wurtzite GaN [P63mc], Mg on Ga's site next to Zn on Ga's site, charge 0, spin 1, about Cs symmetry, nucleus: Ga with 4 N at 1.91 to 1.96 Å, 3.88 Å from the atom with the most spin, mean of 2 alike / r2SCAN on HSE06 geometries (remark: probably depends on the cell's size; the isotropic part lacks core polarization; in a test radical the isotropic part was over 25% off the all-electron value) / isotropic ⁶⁹Ga hyperfine coupling a -18.7 MHz / axial ⁶⁹Ga hyperfine coupling b (A∥ = a + 2b) 1.04 MHz